DFT results

ScInAuAl (Pmmm, no. 47) by PBEsol -> θ_D from elastic constants 305.8 K
Ti2Ge3C5 (R3m, no. 160) by PBEsol -> θ_D from elastic constants 607.4 K
NbCo2B4 (Immm, no. 71) by PBEsol -> θ_D from elastic constants 866.4 K
PNSe (P3_2, no. 145) by PBEsol -> θ_D from elastic constants 350.3 K
CaYIr2Ga (Imm2, no. 44) by HSE06 -> θ_D from elastic constants 266.8 K
CdB2SiO6 (R-3, no. 148) by PBEsol -> θ_D from elastic constants 663.0 K
YAlGa (P-6m2, no. 187) by PBEsol (remark: doubtful: it relaxed to a cell whose proportions differ from the given one's by over 8%) -> θ_D from elastic constants 408.8 K
TaCuZn2 (P4/mmm, no. 123) by HSE06 -> θ_D from elastic constants 342.1 K
BaSr2Ga (P4/mmm) by PBEsol -> θ_D from elastic constants 163.0 K
YInSTe (R3m, no. 160) by HSE06 -> θ_D from elastic constants 174.7 K
Cd5OSe4 (I-4m2, no. 119) by LDA -> θ_D from elastic constants 179.1 K
Zr5Al (Cmmm, no. 65) by HSE06 -> θ_D from elastic constants 316.3 K